Simulation summary

* rhombohedral AsSbSe3 (R3m, No. 160): LDA lowest ω_opt(Γ) (< 0 if imaginary) 61.42 1/cm